Calculated properties

NbAu₂ (Cmcm) was studied in PET-MAD-S 1.6 (machine-learned potential), where its bulk elastic modulus equals 161 GPa.